First-principles data

## hexagonal Zr<sub>4</sub>TlC<sub>3</sub> [P6<sub>3</sub>/mmc]
DFT (r2SCAN) results
B<sub>0</sub>: 159 GPa

## trigonal MoGaGe [P3<sub>2</sub>12], (0001) facet
the study of adsorption in HSE06 (starting from r2SCAN's structures) results
CO adsorption energy (HSE06): -2.15 eV

## orthorhombic TbPdGe [Imm2], neutral Pd-site vacancy, palladium chemical potential at its upper limit
DFT (r2SCAN) results
formation energy: 1.98 eV

## triclinic Cd<sub>8</sub>Zn<sub>7</sub>BeTe<sub>12</sub>Se<sub>4</sub> [P1]
HSEsol results
theoretical bandgap: 1.78 eV

## monoclinic Ni<sub>3</sub>O(OH)<sub>4</sub> [C2/m]
r2SCAN+U results
volumetric mass density: 4.41 g/cm^3
formation energy ΔE<sub>cp</sub> relative to the most competing phases: 53 meV per atom

## tetragonal Ti<sub>4</sub>NiC<sub>2</sub> [I4/mmm]
DFT (r2SCAN) results
E<sub>form</sub>: -0.69 eV/atom

## ThSi2-type YSi<sub>2</sub>
r2SCAN+rVV10 results
volumetric mass density: 4.21 g/cm^3
formation energy ΔE<sub>cp</sub> relative to the most competing phases: 74 meV per atom
cohesive energy per atom: 5.25 eV/atom
DOS at the Fermi level: 0.41 per eV per atom
experiment: density 4.39 g/cm³ (tetragonal, theoretical density)

## tetragonal LiCuAl<sub>2</sub>Te<sub>4</sub> [I-4]
hybrid DFT (HSE06) results
theoretical bandgap: 2.58 eV

## SiSe2 [P21/c], Sb on Se's site
the study of a defect (r2SCAN+rVV10, against HSE06's band edges) results
E<sub>f</sub>(defect) at E<sub>F</sub> = (E<sub>V</sub> + E<sub>C</sub>)/2 for the most favorable chemical potentials: 1.19 eV

## Li13Mg3 [Amm2]
r2SCAN+rVV10 results
elongation of the Wulff shape: 1.02
Wulff shape flatness: 1.004
weighted surface energy of the Wulff shape: 0.62 J m⁻²
formation energy of a 5 nm nanoparticle: 0.086 eV/atom
Wulff crystal sphericity: 0.96

## monoclinic Zr<sub>3</sub>SnO<sub>8</sub> [P2]
hybrid DFT (HSE06) results
theoretical direct band gap: 5.35 eV
theoretical electronic band gap E<sub>g</sub> with SOC included: 5.23 eV

## monoclinic MgSnAsP [Cc]
DFT (r2SCAN) results
modulus of rigidity (G): 27 GPa
Young's modulus: 71 GPa

## cubic Zr<sub>6</sub>Ni<sub>16</sub>Al<sub>7</sub> [Fm-3m]
DFT (r2SCAN) results
theoretical bandgap: 0.00 eV

## LiMgBN2 [I-4m2]
hybrid DFT (HSE06) results
theoretical direct band gap: 4.70 eV

## ErNi4Ge [Cmmm]
DFT (r2SCAN) results
B<sub>0</sub>: 167 GPa

## Ir11Zn6B5 [Pmm2]
DFT (r2SCAN) results
volume per atom: 12.4 A^3/atom

## hexagonal CuNb<sub>4</sub>Te<sub>2</sub>Se<sub>6</sub> [P6<sub>3</sub>mc]
DFT (r2SCAN) results
magnetic moment per atom: 0.00 μB per atom

## Cd5Ga2Se8 [I-4m2]
r2SCAN+rVV10 results
volume per atom: 26.9 A^3/atom

## BiPd6Tm [P4/mmm], no spin
DFT (r2SCAN) results
volume per atom: 16.9 A^3/atom

## monoclinic Sr<sub>2</sub>ZnAl<sub>3</sub> [Cm]
DFT (r2SCAN) results
magnetic moment per atom: 0.00 μB per atom

## tetragonal Nb<sub>5</sub>Se<sub>4</sub> [I4/m]
DFT (r2SCAN) results
B<sub>0</sub>: 122 GPa

## Zn4Ta2O9 [P-3c1], Ti on Zn's site
r2SCAN, against HSE06's band edges results
donor transition level below the conduction band minimum: 0.49 eV
energy depth of the deepest Ti-related level: 1.37 eV
acceptor level above the VBM: 4.75 eV

## orthorhombic MgAg<sub>3</sub>Sn [Cmcm]
DFT (r2SCAN) results
modulus of rigidity (G): 21 GPa
Young's modulus: 58 GPa

## triclinic Y<sub>17</sub>Bi<sub>6</sub>InO<sub>36</sub> [P1]
r2SCANh results
theoretical bandgap: 3.65 eV

## rhombohedral La<sub>16</sub>Bi<sub>15</sub>InO<sub>48</sub> [R3]
B3LYP results
magnetic moment per atom: 0.00 μB per atom

## cubic La<sub>3</sub>YO<sub>6</sub> [Ia-3]
hybrid DFT (HSE06) results
theoretical direct band gap: 4.78 eV
theoretical electronic band gap E<sub>g</sub> with SOC included: 4.52 eV

## Mg4Se3S [R3m], N on Se's site
the study of a defect (r2SCAN+rVV10, against HSE06's band edges, with one trapped carrier's self-interaction removed) results
E<sub>f</sub>(defect) at E<sub>F</sub> = (E<sub>V</sub> + E<sub>C</sub>)/2 for the most favorable chemical potentials: 1.33 eV

## hexagonal TaRu<sub>3</sub> [P-6m2], H in an interstitial position
DFT (r2SCAN) results
binding energy (BE) of one additional H atom: 0.07 eV
lattice volume expansion due to a single hydrogen interstitial: 1.9 Å^3
net cell magnetic moment change ΔM for one added H atom: 0.00 μ_B

## Ti3CSb [Cmcm], (130) surface
DFT (r2SCAN) results
specific surface energy: 1.41 J m⁻²

## tetragonal Ag<sub>2</sub>CdSiTe<sub>4</sub> [I-4]
DFT (r2SCAN) results
volume per atom: 31.6 A^3/atom

## cubic NaSbF<sub>6</sub> [Fm-3m]
DD-RSH-CAM results
theoretical DD-RSH-CAM band gap: 13.72 eV

## tetragonal MgZnSn<sub>2</sub>As<sub>4</sub> [I-4]
r2SCAN+rVV10 results
elongation of the Wulff shape: 1.04
Wulff shape flatness: 1
fractional area of the dominant set of symmetry-equivalent faces on the Wulff polyhedron: 32 %
weighted surface energy of the Wulff shape: 0.82 J m⁻²
formation energy of a 5 nm nanoparticle: -0.151 eV/atom
Wulff crystal sphericity: 0.96